Computed values

* monoclinic SnSe5 in C2/m, no. 12: DD-RSH-CAM with spin-orbit coupling offset of the lowest direct gap above the band gap calculated with DD-RSH-CAM 0.53 eV
* orthorhombic ZnAlPSe in Pmn2_1, no. 31: DD-RSH-CAM with spin-orbit coupling offset of the lowest direct gap above the band gap calculated with DD-RSH-CAM 0.00 eV
* AgCu2TaSe4 in P-42m: DD-RSH-CAM with spin-orbit coupling offset of the lowest direct gap above the band gap calculated with DD-RSH-CAM 0.64 eV
* CdZn4Te4Se in Imm2: DD-RSH-CAM with spin-orbit coupling offset of the lowest direct gap above the band gap calculated with DD-RSH-CAM 0.00 eV
* Li2O in Fm-3m: DD-RSH-CAM offset of the lowest direct gap above the band gap calculated with DD-RSH-CAM 0.43 eV
* Rb3GeSe3 in C2/c: DD-RSH-CAM with spin-orbit coupling offset of the lowest direct gap above the band gap calculated with DD-RSH-CAM 0.01 eV
* spinel magnesium orthogermanate: DD-RSH-CAM with spin-orbit coupling offset of the lowest direct gap above the band gap calculated with DD-RSH-CAM 0.00 eV
* monoclinic CaAlSiO4F in C2/c, no. 15: DD-RSH-CAM offset of the lowest direct gap above the band gap calculated with DD-RSH-CAM 0.00 eV
* monoclinic AgMgGaTe3 in Cm, no. 8: DD-RSH-CAM with spin-orbit coupling offset of the lowest direct gap above the band gap calculated with DD-RSH-CAM 0.00 eV
* zinc-blende CdTe in F-43m: DD-RSH-CAM with spin-orbit coupling offset of the lowest direct gap above the band gap calculated with DD-RSH-CAM 0.00 eV
* orthorhombic BaTa6O16 in Amm2, no. 38: DD-RSH-CAM with spin-orbit coupling offset of the lowest direct gap above the band gap calculated with DD-RSH-CAM 0.71 eV
* tetragonal Zn2GeS4 in I-42m, no. 121: DD-RSH-CAM with spin-orbit coupling offset of the lowest direct gap above the band gap calculated with DD-RSH-CAM 0.00 eV
* tetragonal Ba3In2O6 in I4/mmm, no. 139: DD-RSH-CAM with spin-orbit coupling offset of the lowest direct gap above the band gap calculated with DD-RSH-CAM 0.82 eV
* SrAg2Se2 in P-3m1: DD-RSH-CAM with spin-orbit coupling offset of the lowest direct gap above the band gap calculated with DD-RSH-CAM 0.00 eV
* NiAs-type barium monoxide: DD-RSH-CAM with spin-orbit coupling offset of the lowest direct gap above the band gap calculated with DD-RSH-CAM 0.00 eV
* orthorhombic Zr2TiO6 in Pbcn, no. 60: DD-RSH-CAM with spin-orbit coupling offset of the lowest direct gap above the band gap calculated with DD-RSH-CAM 0.14 eV
* monoclinic YTa3O9 in P2_1/m, no. 11: DD-RSH-CAM with spin-orbit coupling offset of the lowest direct gap above the band gap calculated with DD-RSH-CAM 0.16 eV
* trigonal ZrSnSe4 in P-3m1, no. 164: DD-RSH-CAM with spin-orbit coupling offset of the lowest direct gap above the band gap calculated with DD-RSH-CAM 0.82 eV
* monoclinic Ba6Sc2Al4O15 in Cc, no. 9: DD-RSH-CAM with spin-orbit coupling offset of the lowest direct gap above the band gap calculated with DD-RSH-CAM 0.00 eV
* monoclinic SrGe3S4 in Pm, no. 6: DD-RSH-CAM with spin-orbit coupling offset of the lowest direct gap above the band gap calculated with DD-RSH-CAM 0.00 eV
* CuPt-ordered Ga2AsP: DD-RSH-CAM with spin-orbit coupling offset of the lowest direct gap above the band gap calculated with DD-RSH-CAM 0.00 eV
* tetragonal In2TeSe4 in I4/m, no. 87: DD-RSH-CAM with spin-orbit coupling offset of the lowest direct gap above the band gap calculated with DD-RSH-CAM 0.15 eV
* monoclinic lithium orthotantalate in P2/c, no. 13: DD-RSH-CAM with spin-orbit coupling offset of the lowest direct gap above the band gap calculated with DD-RSH-CAM 0.10 eV
* cubic barium zinc tungstate in Fm-3m, no. 225: DD-RSH-CAM with spin-orbit coupling offset of the lowest direct gap above the band gap calculated with DD-RSH-CAM 0.06 eV
* cubic Ag3TaSe4 in P-43m, no. 215: DD-RSH-CAM with spin-orbit coupling offset of the lowest direct gap above the band gap calculated with DD-RSH-CAM 0.48 eV
* orthorhombic Y2TiO5 in Pnma: DD-RSH-CAM with spin-orbit coupling offset of the lowest direct gap above the band gap calculated with DD-RSH-CAM 0.12 eV
* tetragonal BaAu2O4 in I4_1/a, no. 88: DD-RSH-CAM with spin-orbit coupling offset of the lowest direct gap above the band gap calculated with DD-RSH-CAM 0.00 eV
* orthorhombic Y3GaO6 in Cmc2_1, no. 36: DD-RSH-CAM with spin-orbit coupling offset of the lowest direct gap above the band gap calculated with DD-RSH-CAM 0.11 eV
* tetragonal CdZn4Te5 in I-4, no. 82: DD-RSH-CAM with spin-orbit coupling offset of the lowest direct gap above the band gap calculated with DD-RSH-CAM 0.00 eV
* forsterite (magnesium orthosilicate): DD-RSH-CAM offset of the lowest direct gap above the band gap calculated with DD-RSH-CAM 0.00 eV
* triclinic Na5H7Se4O18 in P-1, no. 2: DD-RSH-CAM with spin-orbit coupling offset of the lowest direct gap above the band gap calculated with DD-RSH-CAM 0.00 eV
* SnGeSe2 in Pmc21: DD-RSH-CAM with spin-orbit coupling offset of the lowest direct gap above the band gap calculated with DD-RSH-CAM 0.32 eV